At the DFT (r2SCAN) level, monoclinic Cu3 S2 Se2 Sn1 (space group C2, No. 5) shows a PDOS(E<sub>F</sub>) of copper 3d orbitals per eV per atom of Cu of 0.56, a PDOS(E<sub>F</sub>) of tin 5s orbitals per eV per atom of Sn of 0.013, a PDOS(E<sub>F</sub>) of tin 5p orbitals per eV per atom of Sn of 0.047, a PDOS(E<sub>F</sub>) of selenium 4p orbitals per eV per atom of Se of 0.57 and a PDOS(E<sub>F</sub>) of sulfur 3p orbitals per eV per atom of S of 0.42. At the DFT (r2SCAN) level, rhombohedral Fe4 Rh1 (space group R-3m, No. 166) shows a PDOS(E<sub>F</sub>) of iron 3d orbitals per eV per atom of Fe of 0.33 and a PDOS(E<sub>F</sub>) of rhodium 4d orbitals per eV per atom of Rh of 0.19. According to DFT (r2SCAN), orthorhombic Au6 Ca1 La5 (space group Immm, No. 71) has a PDOS(E<sub>F</sub>) of calcium 3d orbitals per eV per atom of Ca of 0.43, a PDOS(E<sub>F</sub>) of lanthanum 5d orbitals per eV per atom of La of 0.98, a PDOS(E<sub>F</sub>) of lanthanum 4f orbitals per eV per atom of La of 0.14 and a PDOS(E<sub>F</sub>) of gold 5d orbitals per eV per atom of Au of 0.097. According to DFT (r2SCAN), cubic Al1 Cu1 Sc1 Y1 (space group F-43m, No. 216) has a PDOS(E<sub>F</sub>) of yttrium 4d orbitals per eV per atom of Y of 0.81, a PDOS(E<sub>F</sub>) of scandium 3d orbitals per eV per atom of Sc of 1.07, a PDOS(E<sub>F</sub>) of copper 3d orbitals per eV per atom of Cu of 0.16 and a PDOS(E<sub>F</sub>) of aluminum 3p orbitals per eV per atom of Al of 0.28. According to DFT (r2SCAN), monoclinic Ba1 Cs2 F7 Na2 (space group C2/m, No. 12) has a PDOS(E<sub>F</sub>) of barium 5d orbitals per eV per atom of Ba of 0.003 and a PDOS(E<sub>F</sub>) of fluorine 2p orbitals per eV per atom of F of 0.73. According to DFT (r2SCAN), rhombohedral Ir3 Mn1 Np2 (space group R-3m, No. 166) has a PDOS(E<sub>F</sub>) of neptunium 6d orbitals per eV per atom of Np of 0.47, a PDOS(E<sub>F</sub>) of neptunium 5f orbitals per eV per atom of Np of 0.92, a PDOS(E<sub>F</sub>) of manganese 3d orbitals per eV per atom of Mn of 0.46 and a PDOS(E<sub>F</sub>) of iridium 5d orbitals per eV per atom of Ir of 0.58. At the DFT (r2SCAN) level, MgPd6Ag5 (space group Cmmm) shows a PDOS(E<sub>F</sub>) of palladium 4d orbitals per eV per atom of Pd of 0.40 and a PDOS(E<sub>F</sub>) of silver 4d orbitals per eV per atom of Ag of 0.066. At the DFT (r2SCAN) level, monoclinic Co2 P1 S3 (space group P2<sub>1</sub>, No. 4) shows a PDOS(E<sub>F</sub>) of cobalt 3d orbitals per eV per atom of Co of 0.38, a PDOS(E<sub>F</sub>) of phosphorus 3p orbitals per eV per atom of P of 0.078 and a PDOS(E<sub>F</sub>) of sulfur 3p orbitals per eV per atom of S of 0.11. At the DFT (r2SCAN) level, trigonal O8 Rh1 Sr1 V2 (space group P-3m1, No. 164) shows a PDOS(E<sub>F</sub>) of strontium 4d orbitals per eV per atom of Sr of 0.029, a PDOS(E<sub>F</sub>) of rhodium 4d orbitals per eV per atom of Rh of 2.05, a PDOS(E<sub>F</sub>) of vanadium 3d orbitals per eV per atom of V of 0.090 and a PDOS(E<sub>F</sub>) of oxygen 2p orbitals per eV per atom of O of 0.24. According to DFT (r2SCAN), FeNi9Pt2 (space group P4/mmm) has a PDOS(E<sub>F</sub>) of iron 3d orbitals per eV per atom of Fe of 0.25, a PDOS(E<sub>F</sub>) of nickel 3d orbitals per eV per atom of Ni of 0.99 and a PDOS(E<sub>F</sub>) of platinum 5d orbitals per eV per atom of Pt of 0.48. According to DFT (r2SCAN), CrCoP (space group Pnma) has a PDOS(E<sub>F</sub>) of chromium 3d orbitals per eV per atom of Cr of 0.65, a PDOS(E<sub>F</sub>) of cobalt 3d orbitals per eV per atom of Co of 0.61 and a PDOS(E<sub>F</sub>) of phosphorus 3p orbitals per eV per atom of P of 0.14. At the r2SCAN+rVV10 level, rhombohedral Hf1 Pu3 Rb4 S8 (space group R-3m, No. 166) shows a PDOS(E<sub>F</sub>) of plutonium 6d orbitals per eV per atom of Pu of 0.32, a PDOS(E<sub>F</sub>) of plutonium 5f orbitals per eV per atom of Pu of 2.12, a PDOS(E<sub>F</sub>) of hafnium 5d orbitals per eV per atom of Hf of 0.48 and a PDOS(E<sub>F</sub>) of sulfur 3p orbitals per eV per atom of S of 0.036. According to DFT (r2SCAN), Ca2Pt4Si3Sb (space group P-4m2) has a PDOS(E<sub>F</sub>) of calcium 3d orbitals per eV per atom of Ca of 0.30, a PDOS(E<sub>F</sub>) of platinum 5d orbitals per eV per atom of Pt of 0.29, a PDOS(E<sub>F</sub>) of silicon 3p orbitals per eV per atom of Si of 0.42, a PDOS(E<sub>F</sub>) of antimony 5s orbitals per eV per atom of Sb of 0.069 and a PDOS(E<sub>F</sub>) of antimony 5p orbitals per eV per atom of Sb of 0.24. According to DFT (r2SCAN), CaAg3O(PO4)3 (space group P21/m) has a PDOS(E<sub>F</sub>) of silver 4d orbitals per eV per atom of Ag of 0.30, a PDOS(E<sub>F</sub>) of calcium 3d orbitals per eV per atom of Ca of 0.009, a PDOS(E<sub>F</sub>) of phosphorus 3p orbitals per eV per atom of P of 0.007 and a PDOS(E<sub>F</sub>) of oxygen 2p orbitals per eV per atom of O of 0.15. At the DFT (r2SCAN) level, orthorhombic La1 Sc2 Y7 (space group Immm, No. 71) shows a PDOS(E<sub>F</sub>) of lanthanum 5d orbitals per eV per atom of La of 1.00, a PDOS(E<sub>F</sub>) of lanthanum 4f orbitals per eV per atom of La of 0.15, a PDOS(E<sub>F</sub>) of yttrium 4d orbitals per eV per atom of Y of 1.01 and a PDOS(E<sub>F</sub>) of scandium 3d orbitals per eV per atom of Sc of 1.19. According to DFT (r2SCAN), orthorhombic Cu1 Ga5 Rh6 (space group Cmmm, No. 65) has a PDOS(E<sub>F</sub>) of rhodium 4d orbitals per eV per atom of Rh of 0.35, a PDOS(E<sub>F</sub>) of copper 3d orbitals per eV per atom of Cu of 0.19, a PDOS(E<sub>F</sub>) of gallium 4s orbitals per eV per atom of Ga of 0.011 and a PDOS(E<sub>F</sub>) of gallium 4p orbitals per eV per atom of Ga of 0.084. At the DFT (r2SCAN) level, tetragonal Mg1 Sc4 (space group I4/mmm, No. 139) shows a PDOS(E<sub>F</sub>) of scandium 3d orbitals per eV per atom of Sc of 0.62. At the DFT (r2SCAN) level, orthorhombic Cd2 Sr1 (space group Imma, No. 74) shows a PDOS(E<sub>F</sub>) of strontium 4d orbitals per eV per atom of Sr of 0.86 and a PDOS(E<sub>F</sub>) of cadmium 4d orbitals per eV per atom of Cd of 0.005. According to DFT (r2SCAN), tetragonal Ag2 Ca1 Sn2 (space group I4/mmm, No. 139) has a PDOS(E<sub>F</sub>) of calcium 3d orbitals per eV per atom of Ca of 0.27, a PDOS(E<sub>F</sub>) of silver 4d orbitals per eV per atom of Ag of 0.077, a PDOS(E<sub>F</sub>) of tin 5s orbitals per eV per atom of Sn of 0.041 and a PDOS(E<sub>F</sub>) of tin 5p orbitals per eV per atom of Sn of 0.52. According to DFT (r2SCAN), tetragonal Au2 Fe1 Pt1 (space group P4mm, No. 99) has a PDOS(E<sub>F</sub>) of iron 3d orbitals per eV per atom of Fe of 0.93, a PDOS(E<sub>F</sub>) of platinum 5d orbitals per eV per atom of Pt of 0.35 and a PDOS(E<sub>F</sub>) of gold 5d orbitals per eV per atom of Au of 0.12. At the r2SCAN+rVV10 level, orthorhombic Sb1 Se2 Y4 (space group Cmcm, No. 63) shows a PDOS(E<sub>F</sub>) of yttrium 4d orbitals per eV per atom of Y of 0.81, a PDOS(E<sub>F</sub>) of antimony 5s orbitals per eV per atom of Sb of 0.012, a PDOS(E<sub>F</sub>) of antimony 5p orbitals per eV per atom of Sb of 0.052 and a PDOS(E<sub>F</sub>) of selenium 4p orbitals per eV per atom of Se of 0.060. At the DFT (r2SCAN) level, monoclinic Al1 Cu1 La3 (space group C2/m, No. 12) shows a PDOS(E<sub>F</sub>) of lanthanum 5d orbitals per eV per atom of La of 0.94, a PDOS(E<sub>F</sub>) of lanthanum 4f orbitals per eV per atom of La of 0.11, a PDOS(E<sub>F</sub>) of copper 3d orbitals per eV per atom of Cu of 0.073 and a PDOS(E<sub>F</sub>) of aluminum 3p orbitals per eV per atom of Al of 0.38. According to DFT (r2SCAN), tetragonal Au2 Cu5 Zn1 (space group I4/mmm, No. 139) has a PDOS(E<sub>F</sub>) of copper 3d orbitals per eV per atom of Cu of 0.096, a PDOS(E<sub>F</sub>) of gold 5d orbitals per eV per atom of Au of 0.080 and a PDOS(E<sub>F</sub>) of zinc 3d orbitals per eV per atom of Zn of 0.008. At the r2SCAN+rVV10 level, monoclinic Si1 Te3 Y4 (space group P2/c, No. 13) shows a PDOS(E<sub>F</sub>) of yttrium 4d orbitals per eV per atom of Y of 0.62, a PDOS(E<sub>F</sub>) of silicon 3p orbitals per eV per atom of Si of 0.068, a PDOS(E<sub>F</sub>) of tellurium 5s orbitals per eV per atom of Te of 0.003 and a PDOS(E<sub>F</sub>) of tellurium 5p orbitals per eV per atom of Te of 0.059.